DFT results

Within HSE06-D3(BJ)//r2SCAN+rVV10, the reaction H* → H(g) (desorption of a radical) at a surface P atom on H:InP(001)-2×2 (each dimer carrying one hydrogen atom, supercell area 1.39 nm²) (remark: not checked against measurements) is found to have an E_des of 3.37 eV. The reaction NH2* → NH2(g) (desorption of a radical) at a surface Si atom on 4H-SiC(11-20) with all other sites capped by H (H on an adjacent C, 1.07 nm² surface cell) was studied in HSE06-D3(BJ)//r2SCAN+rVV10 (remark: not checked against measurements), where its E_des equals 4.61 eV. Within HSE06-D3(BJ)//r2SCAN+rVV10, the reaction H* → H(g) (desorption of a radical) at a surface Ga atom on otherwise clean GaAs(001)-c(4×4)α (a neighbouring As bears nothing, the dimer is the middle one of its block, 1.28 nm² cell) (remark: not checked against measurements; its electronic state is in doubt) is found to have an E_des of 1.89 eV. Within HSE06-D3(BJ)//r2SCAN+rVV10, the reaction Cl* → Cl(g) (desorption of a radical) at a surface Al atom on otherwise hydrogen-covered AlN(0001) surface (0.75 ML H coverage, H on an adjacent Al, 1.00 nm² surface cell) (remark: not checked against measurements) is found to have an E_des of 5.37 eV. The reaction Cl* → Cl(g) (desorption of a radical) at a surface As atom on otherwise clean GaAs(001)-c(4×4)β (a neighbouring As bears nothing, the dimer is the middle one of its block, 1.28 nm² cell) was studied in RPBE//r2SCAN+rVV10 (remark: not checked against measurements; the surface rearranged as it relaxed), where its E_des equals 1.56 eV. The reaction CH3* → CH3(g) (desorption of a radical) at a surface Ga atom on otherwise H-covered GaN(0001) (H on three top atoms in four, a neighbouring Ga bears H, 1.05 nm² cell) was studied in HSE06-D3(BJ)//r2SCAN+rVV10 (remark: not checked against measurements), where its E_des equals 3.51 eV. The reaction CH3* → CH3(g) (desorption of a radical) at a surface P atom on otherwise H-covered In0.5Ga0.5P(001)-2×2 (one H on each dimer, a neighbouring P bears H, 1.28 nm² cell) was studied in HSE06-D3(BJ)//r2SCAN+rVV10 (remark: not checked against measurements; one random arrangement of the alloy), where its E_des equals 3.27 eV. The reaction CH3* → CH3(g) (desorption of a radical) at a surface Ga atom on otherwise clean GaSb(110) surface (nothing adsorbed on one neighboring Sb, simulation cell of 1.58 nm²) was studied in rev-vdW-DF2//r2SCAN+rVV10 (remark: not checked against measurements), where its E_des equals 1.65 eV.